Calculated properties

LAK on r2SCAN geometries run on amorphous InGaZnO4 of low density (4.75 g/cm³), H atom (neighbours Zn at 1.84 Å (which has 3 O), In at 1.94 Å (5 O), Zn at 1.97 Å (3 O); nearest O at 2.73 and 2.74 Å) at an O vacancy holding two H (charge +2; as one H on metal and a hydroxyl; the missing O was bonded to 1 In and 3 Zn; nearest metals Zn at 1.9 Å, In at 1.9 Å, Zn at 2.0 Å, Zn at 3.1 Å and Zn at 3.2 Å) (remark: such values missed their lab check, which had only other elements; a learned potential made the glass; the sign means little, as η is near 1) finished: NQCC C_Q for ²H = 0.040 MHz, EFG tensor asymmetry = 0.97